Calculated properties

According to HSE06, Ir8Ni in I4/mmm has an electronic DOS in a window of about ±0.2 eV centered on the Fermi energy of 0.848 states/eV per atom. At the HSE06 level, Gd3Si7 in Cmmm shows an electronic DOS in a window of about ±0.2 eV centered on the Fermi energy of 0.223 states/eV per atom, a spin polarisation of the electronic states near the Fermi level of -15.32 % and a largest local magnetic moment (spin contribution) of 7.098 μB.